Simulation summary

DFT (r2SCAN) predicts that LiCo3B2 (P6/mmm) has a largest atomic moment of 1.14 μB and a size of the spin polarisation at Fermi level of 69 %. DFT-PBE gives AuCu3-type TmTl3 a density of 12.06 g/cm³, an energy above competing phases of -5 meV/atom and a states at Fermi level of 0.53 per eV per atom. DFT (r2SCAN) predicts that BaLaNiO4 (P4/mmm) (remark: the magnetic order is undecided) has a magnetic moment of 0.03 μB per atom. r²SCAN+U predicts that MnSiF6 (P21/c) has a calculated least direct gap of 5.66 eV. DFT (r2SCAN) predicts that Ru2SiP (P21) (no spin) has a volume of 13.6 Å³ per atom. DD-r²SCANH with spin-orbit coupling gives Ba2YNbO6 (Fm-3m) an excess of the least direct gap over the band gap by DD-r2SCANH of 0.00 eV. r²SCAN+rVV10 gives K2SnTe5 (I4/mcm) a formation energy of -0.65 eV per atom. DFT (r2SCAN) predicts that Mn2Ru (Pnma) has a largest atomic moment of 3.59 μB, a magnetisation of 0.00 T, a size of the spin polarisation at Fermi level of 0.0 % and a lead of parallel spins over the best other order of -353 meV per magnetic atom. rev-vdW-DF2 predicts that WNCl3 (P4_2nm) has a magnetic moment of 0.00 μB per atom. DFT (r2SCAN) gives Zr5Sn2Sb2 (Cmcm) a density of 7.75 g/cm³, a cohesive energy of 5.19 eV/atom and a states at Fermi level of 0.31 per eV per atom. DFT (r2SCAN) predicts that YNiPd2H (P4/mmm) has a density of 9.00 g/cm³, an energy above competing phases of 170 meV/atom, a cohesive energy of 4.35 eV/atom and a states at Fermi level of 0.21 per eV per atom. DFT (r2SCAN) predicts that KLaTcO4 (P4/nmm) has a largest atomic moment of 1.28 μB, a magnetisation of 0.00 T and a lead of parallel spins over the best other order of -41 meV per magnetic atom. DFT (r2SCAN) predicts that LiScTi3O8 (R3m) has a volume of 11.8 Å³ per atom. r²SCAN+U+rVV10 gives CdTi2Cl6 (C2) a volume of 23.8 Å³ per atom. r²SCAN fit to orders predicts that CrThTe3 (Pnma) has a magnon bandwidth by the fit to orders of 55 meV, a Curie-Weiss temperature by the fit to orders of 214 K and a spin-wave stiffness by the fit to orders of 125 meV Å². DFT (r2SCAN) predicts that Fe6Rh2N (I4/mmm) has a volume of 12.1 Å³ per atom. DFT (r2SCAN) gives Ca3Mn5O12 (R3) a density of 4.82 g/cm³, an energy above competing phases of 76 meV/atom and a cohesive energy of 5.26 eV/atom. hybrid DFT (HSE06) predicts that SrCdBi2 (I4/mmm) has a calculated band gap of 0.00 eV. r²SCAN+rVV10 predicts that CsSrF3 (Pnma) has a density of 4.39 g/cm³, an energy above competing phases of 21 meV/atom and a cohesive energy of 4.79 eV/atom. evGW0 from r²SCAN gives Li2ZrTeO6 (R3) a least direct gap by evGW0 of 6.26 eV. DFT (r2SCAN) predicts that Pd2AgZn (P4/mmm) has a bulk modulus of 146 GPa. HSE06+D3 predicts that β-KBiS2 has a formation energy of -0.93 eV per atom. DFT-PBE predicts that LiBaInP2 (P2/m) has a volume of 25.1 Å³ per atom. r²SCAN+rVV10 gives Pt2GaBr7 (C2/m) a density of 5.54 g/cm³, an energy above competing phases of 59 meV/atom and a cohesive energy of 3.05 eV/atom. hybrid DFT (HSE06) predicts that SrCu2O3 (Cmmm) has a calculated band gap of 2.94 eV. hybrid DFT (HSE06) predicts that Cs2K2AuSb (P-6m2) has a calculated least direct gap of 1.23 eV. DFT (r2SCAN) predicts that TiP2 (C2/m) has a magnetic moment of 0.00 μB per atom. hybrid DFT (HSE06) gives Pb4SnTeS4 (R3m) a calculated band gap of 0.63 eV. PBEsol+U, of the electrons alone, at long wavelengths predicts that Mg4Mn5(AsO4)6 (P2_1/c) has a refractive index of 1.817 and a birefringence of 0.080. DFT-PBE predicts that Hf2Pt3Al3 (P6_3/mmc) has a magnetic moment of 0.00 μB per atom. DFT (r2SCAN) predicts that Cu(OH)Cl (P2_1/c) has a largest atomic moment of 0.65 μB, a magnetisation of 0.00 T and a lead of parallel spins over the best other order of -17 meV per magnetic atom. DFT (r2SCAN) gives Fe3Rh4Sb5 (P-43m) a density of 8.47 g/cm³, a cohesive energy of 4.25 eV/atom and a states at Fermi level of 0.496 per eV per atom.